Simulation summary

La2Ga2Te (space group R-3m) | r²SCAN+rVV10 | electrons per atom (filled shells, La 5d): 2.1 | electrons per atom (filled shells, La 4f): 0.1 | band centre from the Fermi level (filled shells, La 4f): -1.88 eV | electrons per atom (filled shells, Ga 4s): 1.0 | band centre from the Fermi level (filled shells, Ga 4s): -6.41 eV | electrons per atom (filled shells, Ga 4p): 2.2
CaBi₂F₈ (space group I4/mmm, No. 139) | r²SCAN | electron effective mass: 0.54 m_e
RhPdPt₁₄ (space group Amm2, No. 38) | r²SCAN | states at the Fermi level per eV per atom of its element (Rh 4d): 1.75 | states at the Fermi level per eV per atom of its element (Pd 4d): 1.22 | states at the Fermi level per eV per atom of its element (Pt 5d): 1.45
RbNa₂Te₂ (space group P2₁/m, No. 11) | r²SCAN+rVV10 | states at the Fermi level: 0.053 per eV per atom
PbRu₂O₆ (space group P3̄1m, No. 162) | r²SCAN | electron effective mass: 1.20 m_e
Cr₅B₂As (space group I4/mcm, No. 140) | r²SCAN | plasma frequency: 1.94 eV | rms Fermi velocity: 1.59 ×10⁵ m/s | resistivity times mean free path: 23.2 ×10⁻¹⁶ Ω m² | lowest plasma frequency: 1.61 eV | highest plasma frequency: 2.09 eV | resistivity times mean free path along best axis: 20.1 ×10⁻¹⁶ Ω m²
LiLaMg₂Ge₂ (space group P3̄m1, No. 164) | r²SCAN | nearest neighbours (Mg–Ge): 2.71 Å | nearest neighbours (Li–Mg): 2.83 Å | nearest neighbours (La–Ge): 3.20 Å
SmCrGe₃ (space group P6₃/mmc, No. 194) | r²SCAN | elastic constant (C11): 178 GPa | elastic constant (C12): 73.4 GPa | elastic constant (C13): 35.4 GPa | elastic constant (C33): 134 GPa | elastic constant (C44): 45.5 GPa
Li₅Cr₂N₅ (space group P1̄, No. 2) | r²SCAN | mean Bader basin volume (Li): 3.1 Å³ | mean Bader basin volume (Cr): 8.4 Å³ | mean Bader basin volume (N): 17.0 Å³
FePa2S6 (space group P21/c) | r²SCAN | nearest neighbours (Fe–S): 2.39 Å | nearest neighbours (Pa–S): 2.59 Å
Ti₃In₅ (space group Pmmm, No. 47) | r²SCAN | elastic constant (C11): 143 GPa | elastic constant (C12): 62.1 GPa | elastic constant (C13): 56.5 GPa | elastic constant (C22): 139 GPa | elastic constant (C23): 54.0 GPa | elastic constant (C33): 137 GPa
Y₂NbCo₂ (space group Immm, No. 71) | r²SCAN | nearest neighbours (Co–Co): 2.36 Å | nearest neighbours (Nb–Co): 2.48 Å | nearest neighbours (Y–Co): 2.95 Å
Sr₂Cu₅Au₁₂ (space group R3̄m, No. 166) | r²SCAN | nearest neighbours (Cu–Cu): 2.54 Å | nearest neighbours (Cu–Au): 2.61 Å | nearest neighbours (Sr–Au): 3.28 Å
CdMnGa₄S₈ (space group P4̄, No. 81) | r²SCAN | electron effective mass: 0.48 m_e
Lu₂CrH₆ (space group Fm3̄m, No. 225) | r²SCAN + SOC | valence spin splitting: 0.00 meV | valence spin splitting coefficient α: 0.00 eV Å | conduction spin splitting: 0.00 meV | conduction spin splitting coefficient α: 0.00 eV Å
MgRhIrZn (space group F4̄3m, No. 216) | r²SCAN | mean Bader charge (Mg): 1.61 e | mean Bader charge (Rh): -0.76 e | mean Bader charge (Ir): -1.30 e | mean Bader charge (Zn): 0.45 e